Calculated properties

Cu$_3$As$_5$TeO$_{18}$ [P321] | r2SCAN meta-GGA | magnetic moment: 0.1 μB per atom
BiMoO$_4$Cl [C2/m] | r2SCAN+D4 | magnetic moment: 0.0 μB per atom
SrCaNi$_3$ [P$\bar{3}$m1] | r2SCAN+rVV10 (remark: the magnetic order is undecided) | magnetic moment: 0.1 μB per atom
Pr$_2$CuGe$_6$ [C2/m] | r2SCAN meta-GGA (remark: 4f moments left out) | magnetic moment: 0.0 μB per atom
Ba12TiO8(O2)6 [I4/mmm] | r2SCAN meta-GGA | magnetic moment: 0.0 μB per atom
Pt2GaGeSe8 [P2/m] | r2SCAN meta-GGA | magnetic moment: 0.0 μB per atom
In4Se5S [I-4m2] | r2SCAN+rVV10 | magnetic moment: 0.0 μB per atom
Nb$_2$InN [P$\bar{3}$m1] | r2SCAN meta-GGA | magnetic moment: 0.0 μB per atom
BaTi$_2$AlO [P4/nmm] | r2SCAN meta-GGA (remark: the magnetic order is undecided) | magnetic moment: 0.0 μB per atom
Nb$_3$C$_2$O$_2$ [R$\bar{3}$m] | r2SCAN meta-GGA | magnetic moment: 0.0 μB per atom
Cs4NbAlSb4 [I222] | r2SCAN+rVV10 | magnetic moment: 0.0 μB per atom
BeCoRhO$_4$ [Pnma] | r2SCAN+U | magnetic moment: 0.3 μB per atom
Cu$_2$ZnSiS$_4$ [P2$_1$/m] | r2SCAN+rVV10 | magnetic moment: 0.0 μB per atom
Cs$_2$Hg [R$\bar{3}$m] | vdW-DF-cx | magnetic moment: 0.0 μB per atom
BaZr$_2$Ir$_3$PtAl$_2$ [P4/nmm] | r2SCAN meta-GGA | magnetic moment: 0.0 μB per atom
NaCaAu$_2$As$_2$ [P$\bar{6}$m2] | r2SCAN meta-GGA | magnetic moment: 0.0 μB per atom
Ti$_2$CN [Pmma] | r2SCAN meta-GGA | magnetic moment: 0.0 μB per atom
Ba$_2$La$_5$As$_3$S$_4$ [R3m] | r2SCAN meta-GGA | magnetic moment: 0.0 μB per atom
TiNi$_2$Hg [Pmma] | r2SCAN meta-GGA | magnetic moment: 0.0 μB per atom
(S12)(CO2) [R-3m] | r2SCAN+rVV10 | magnetic moment: 0.0 μB per atom
HfNi$_2$Cd$_3$ [Fd$\bar{3}$m] | r2SCAN meta-GGA | magnetic moment: 0.0 μB per atom
KSc3In2Se6 [Cmcm] | r2SCAN+rVV10 | magnetic moment: 0.0 μB per atom
Ni$_4$Ga$_3$Ge$_4$ [R$\bar{3}$m] | DFT-LDA | magnetic moment: 0.0 μB per atom
ZrRuTe [Pnma] | r2SCAN meta-GGA | magnetic moment: 0.0 μB per atom
LiSc$_2$Ti$_2$N$_5$ [P4$_1$] | r2SCAN meta-GGA | magnetic moment: 0.0 μB per atom
CuInW$_2$O$_8$ [C2/c] | HSE06 hybrid DFT | magnetic moment: 0.0 μB per atom
B9C2N9 [R3m] | r2SCAN meta-GGA | magnetic moment: 0.0 μB per atom
CaZr$_3$ON$_3$ [Pm$\bar{3}$m] | r2SCAN meta-GGA | magnetic moment: 0.0 μB per atom
YMg$_5$Ge [I4/mmm] | r2SCAN meta-GGA | magnetic moment: 0.0 μB per atom
Zn$_2$Be$_5$O$_7$ [C2] | r2SCAN meta-GGA | magnetic moment: 0.0 μB per atom
BeRh$_2$S$_4$ [Fd$\bar{3}$m] | r2SCAN meta-GGA | magnetic moment: 0.0 μB per atom
MgBe$_2$(PO$_4$)$_2$ [P$\bar{3}$] | r2SCAN meta-GGA | magnetic moment: 0.0 μB per atom